Simulation summary

| formula | case | method | remark | Sn 3d5/2 BE (vs. E_vac of the adsorbate-free surface, one-point calibration to experiment) [eV] |
|---|---|---|---|---|
| SnO2(110) (rutile, clean surface) | surface Sn atom (bonded to 5 O, and to O of the adsorbate; 1.5 Å below the adsorbate-free surface's top heavy atom; one of 2 alike) beside reacted HCOOH (split into CHO2 (on Sn) and H (on O)), coverage = 0.78/nm2 | PBEsol ΔSCF on r2SCAN+rVV10 geometries | its lab check passed, but had no case like this; its calibration, in a metal, may not carry over; other products may be lower | 492.97 |